Calculated properties

YAu2 (I4/mmm, #139) / r2SCAN + spin-orbit coupling + Boltzmann transport (remark: the same calculation in r2SCAN missed its lab check) / a-axis phonon-limited resistivity at 295 K 13.6 micro-ohm cm / ρph along the c axis at 295 K 10.5 micro-ohm cm / ρph,avg at 295 K (average over directions) 12.4 micro-ohm cm
L12 LaPb3 (Pm-3m, #221) / PBEsol + Boltzmann transport with electron-phonon scattering (remark: the same calculation in r2SCAN missed its lab check) / resistivity due to electron-phonon scattering at 295 K 18.0 micro-ohm cm / λ_mfp at 295 K, from ρλ/ρe-ph 5.84 nm
Ti3Rh2In3 (P-62m, #189) / r2SCAN + Boltzmann transport with electron-phonon scattering (remark: this method missed its lab check; may not be converged) / a-axis phonon-limited resistivity at 295 K 101 micro-ohm cm / ρph along the c axis at 295 K 31.5 micro-ohm cm / electron-phonon resistivity ρe-ph at 295 K (inverse of the orientationally averaged conductivity) 58.1 micro-ohm cm / λ_mfp at 295 K, from ρλ/ρe-ph 4.62 nm
FeSi-type PdAl / r2SCAN + Boltzmann transport with electron-phonon scattering (remark: this method missed its lab check) / resistivity due to electron-phonon scattering at 295 K 13.1 micro-ohm cm / λ_mfp at 295 K, from ρλ/ρe-ph 14.0 nm
L10 PtCd / RPBE + Boltzmann transport (remark: the same calculation in r2SCAN missed its lab check) / a-axis phonon-limited resistivity at 295 K 5.56 micro-ohm cm / ρph along the c axis at 295 K 3.20 micro-ohm cm / ρph,avg at 295 K (average over directions) 4.46 micro-ohm cm
C16 Zr2Ni (I4/mcm) / r2SCAN + Boltzmann transport with electron-phonon scattering (remark: this method missed its lab check) / a-axis phonon-limited resistivity at 295 K 75.3 micro-ohm cm / ρph along the c axis at 295 K 102 micro-ohm cm / electron-phonon resistivity ρe-ph at 295 K (inverse of the orientationally averaged conductivity) 82.5 micro-ohm cm / λ_mfp at 295 K, from ρλ/ρe-ph 1.78 nm
L21 ScPd2In / r2SCAN + Boltzmann transport with electron-phonon scattering (remark: this method missed its lab check; the lattice has imaginary phonons at 295 K in one or more functionals) / resistivity due to electron-phonon scattering at 295 K 17.4 micro-ohm cm / λ_mfp at 295 K, from ρλ/ρe-ph 5.72 nm
D023-ZrGa3 (I4/mmm, #139) / r2SCAN + Boltzmann transport with electron-phonon scattering (remark: this method missed its lab check) / a-axis phonon-limited resistivity at 295 K 10.1 micro-ohm cm / ρph along the c axis at 295 K 24.2 micro-ohm cm / electron-phonon resistivity ρe-ph at 295 K (inverse of the orientationally averaged conductivity) 12.5 micro-ohm cm / λ_mfp at 295 K, from ρλ/ρe-ph 14.4 nm
Ni2B (I4/mcm) / r2SCAN + Boltzmann transport (remark: this method missed its lab check) / a-axis phonon-limited resistivity at 295 K 9.46 micro-ohm cm / ρph along the c axis at 295 K 6.05 micro-ohm cm / ρph,avg at 295 K (average over directions) 7.97 micro-ohm cm
cubic RhSi (P213, #198) / PBEsol + Boltzmann transport (remark: the same calculation in r2SCAN missed its lab check) / resistivity due to electron-phonon scattering at 295 K 63.7 micro-ohm cm / resistivity due to electron-phonon scattering at 373 K 77.6 micro-ohm cm / resistivity due to electron-phonon scattering at 673 K 110 micro-ohm cm
hcp Re (P63/mmc) / PBEsol + Boltzmann transport with electron-phonon scattering (remark: the lattice has imaginary phonons at 295 K in one or more functionals) / a-axis phonon-limited resistivity at 295 K 13.9 micro-ohm cm / ρph along the c axis at 295 K 9.74 micro-ohm cm / electron-phonon resistivity ρe-ph at 295 K (inverse of the orientationally averaged conductivity) 12.2 micro-ohm cm / λ_mfp at 295 K, from ρλ/ρe-ph 4.80 nm
CrB-type ZrAl / r2SCAN + Boltzmann transport (remark: this method missed its lab check) / a-axis phonon-limited resistivity at 295 K 18.1 micro-ohm cm / electron-phonon resistivity at 295 K along [010] 46.3 micro-ohm cm / ρph along the c axis at 295 K 39.8 micro-ohm cm / ρph,avg at 295 K (average over directions) 29.4 micro-ohm cm
Al2Y (Fd-3m, #227) / PBEsol + Boltzmann transport (remark: the same calculation in r2SCAN missed its lab check) / resistivity due to electron-phonon scattering at 295 K 34.2 micro-ohm cm / resistivity due to electron-phonon scattering at 373 K 43.2 micro-ohm cm / resistivity due to electron-phonon scattering at 673 K 69.7 micro-ohm cm
beta1-Ni3Si / RPBE + Boltzmann transport with electron-phonon scattering (remark: the same calculation in r2SCAN missed its lab check) / resistivity due to electron-phonon scattering at 295 K 43.3 micro-ohm cm / λ_mfp at 295 K, from ρλ/ρe-ph 6.32 nm
C14 ReBe2 / PBEsol + Boltzmann transport (remark: the same calculation in r2SCAN missed its lab check) / a-axis phonon-limited resistivity at 295 K 16.7 micro-ohm cm / ρph along the c axis at 295 K 11.5 micro-ohm cm / ρph,avg at 295 K (average over directions) 14.5 micro-ohm cm
TiRh3 (Pm-3m) / PBEsol + Boltzmann transport (remark: the same calculation in r2SCAN missed its lab check) / resistivity due to electron-phonon scattering at 295 K 11.2 micro-ohm cm / resistivity due to electron-phonon scattering at 373 K 14.6 micro-ohm cm / resistivity due to electron-phonon scattering at 673 K 27.1 micro-ohm cm
CrB-type YSi, axes c < a < b / PBEsol + Boltzmann transport with electron-phonon scattering (remark: the same calculation in r2SCAN missed its lab check) / a-axis phonon-limited resistivity at 295 K 66.0 micro-ohm cm / electron-phonon resistivity at 295 K along [010] 34.9 micro-ohm cm / ρph along the c axis at 295 K 11.2 micro-ohm cm / electron-phonon resistivity ρe-ph at 295 K (inverse of the orientationally averaged conductivity) 22.6 micro-ohm cm / λ_mfp at 295 K, from ρλ/ρe-ph 8.06 nm
tetragonal Al3Zr, D023 structure / r2SCAN + spin-orbit coupling + Boltzmann transport (remark: the same calculation in r2SCAN missed its lab check) / a-axis phonon-limited resistivity at 295 K 8.37 micro-ohm cm / ρph along the c axis at 295 K 16.5 micro-ohm cm / ρph,avg at 295 K (average over directions) 10.0 micro-ohm cm
LiPdIn2 (Fm-3m) / r2SCAN + Boltzmann transport (remark: this method missed its lab check) / resistivity due to electron-phonon scattering at 295 K 9.55 micro-ohm cm / resistivity due to electron-phonon scattering at 373 K 12.1 micro-ohm cm / resistivity due to electron-phonon scattering at 673 K 22.0 micro-ohm cm
C49 TiSi2 (Cmcm) / r2SCAN + Boltzmann transport (remark: this method missed its lab check) / a-axis phonon-limited resistivity at 295 K 13.8 micro-ohm cm / electron-phonon resistivity at 295 K along [010] 36.8 micro-ohm cm / ρph along the c axis at 295 K 13.0 micro-ohm cm / ρph,avg at 295 K (average over directions) 17.0 micro-ohm cm
CuAu3 (Pm-3m) / r2SCAN + Boltzmann transport (remark: this method missed its lab check) / resistivity due to electron-phonon scattering at 295 K 4.92 micro-ohm cm / resistivity due to electron-phonon scattering at 373 K 6.26 micro-ohm cm / resistivity due to electron-phonon scattering at 673 K 11.2 micro-ohm cm
PdAl2 (Fm-3m, #225) / r2SCAN + Boltzmann transport with electron-phonon scattering (remark: this method missed its lab check) / resistivity due to electron-phonon scattering at 295 K 6.28 micro-ohm cm / λ_mfp at 295 K, from ρλ/ρe-ph 12.5 nm
Ta3Be2 (P4/mbm, #127) / RPBE + Boltzmann transport (remark: the same calculation in r2SCAN missed its lab check; the phonons aren't converged; the mean free path is too short for Boltzmann transport to be reliable) / a-axis phonon-limited resistivity at 295 K 39.8 micro-ohm cm / ρph along the c axis at 295 K 22.9 micro-ohm cm / ρph,avg at 295 K (average over directions) 31.9 micro-ohm cm
CaCu2Si2 (I4/mmm) / r2SCAN + Boltzmann transport (remark: this method missed its lab check) / a-axis phonon-limited resistivity at 295 K 9.51 micro-ohm cm / ρph along the c axis at 295 K 6.82 micro-ohm cm / ρph,avg at 295 K (average over directions) 8.41 micro-ohm cm
Pd5AgP (P4/mmm, #123) / PBEsol + Boltzmann transport (remark: the same calculation in r2SCAN missed its lab check) / a-axis phonon-limited resistivity at 295 K 8.42 micro-ohm cm / ρph along the c axis at 295 K 11.1 micro-ohm cm / ρph,avg at 295 K (average over directions) 9.16 micro-ohm cm
1T-HfTe2 / r2SCAN + Boltzmann transport with electron-phonon scattering (remark: this method missed its lab check; without dispersion, so weakly bound layers or chains may lie too far apart; its Fermi surface is small, so slight doping could change this greatly; it has a gap, or nearly one, in some functional, so may be no metal; the lattice has imaginary phonons at 295 K in one or more functionals; may not be converged; the phonons aren't converged) / a-axis phonon-limited resistivity at 295 K 224 micro-ohm cm / ρph along the c axis at 295 K 2250 micro-ohm cm / electron-phonon resistivity ρe-ph at 295 K (inverse of the orientationally averaged conductivity) 320 micro-ohm cm / λ_mfp at 295 K, from ρλ/ρe-ph 8.54 nm
AlB2-type VB2 (P6/mmm, #191) / r2SCAN + Boltzmann transport with electron-phonon scattering (remark: this method missed its lab check) / a-axis phonon-limited resistivity at 295 K 9.00 micro-ohm cm / ρph along the c axis at 295 K 6.29 micro-ohm cm / electron-phonon resistivity ρe-ph at 295 K (inverse of the orientationally averaged conductivity) 7.87 micro-ohm cm / λ_mfp at 295 K, from ρλ/ρe-ph 9.17 nm
Os (P63/mmc, #194) / PBEsol + Boltzmann transport with electron-phonon scattering / a-axis phonon-limited resistivity at 295 K 7.81 micro-ohm cm / ρph along the c axis at 295 K 5.31 micro-ohm cm / electron-phonon resistivity ρe-ph at 295 K (inverse of the orientationally averaged conductivity) 6.75 micro-ohm cm / λ_mfp at 295 K, from ρλ/ρe-ph 8.18 nm
ZrGa (I41/amd, #141) / r2SCAN + Boltzmann transport with electron-phonon scattering (remark: this method missed its lab check) / a-axis phonon-limited resistivity at 295 K 25.3 micro-ohm cm / ρph along the c axis at 295 K 65.2 micro-ohm cm / electron-phonon resistivity ρe-ph at 295 K (inverse of the orientationally averaged conductivity) 31.8 micro-ohm cm / λ_mfp at 295 K, from ρλ/ρe-ph 6.28 nm
Pd3In (Pm-3m, #221) / r2SCAN + Boltzmann transport (remark: this method missed its lab check) / resistivity due to electron-phonon scattering at 295 K 9.91 micro-ohm cm / resistivity due to electron-phonon scattering at 373 K 12.7 micro-ohm cm / resistivity due to electron-phonon scattering at 673 K 22.8 micro-ohm cm
rock-salt LaSe / RPBE + Boltzmann transport with electron-phonon scattering (remark: the same calculation in r2SCAN missed its lab check; without dispersion, so weakly bound layers or chains may lie too far apart) / resistivity due to electron-phonon scattering at 295 K 25.4 micro-ohm cm / λ_mfp at 295 K, from ρλ/ρe-ph 4.92 nm
AuCu3-type YPd3 / PBEsol + Boltzmann transport with electron-phonon scattering (remark: the same calculation in r2SCAN missed its lab check) / resistivity due to electron-phonon scattering at 295 K 10.3 micro-ohm cm / λ_mfp at 295 K, from ρλ/ρe-ph 13.3 nm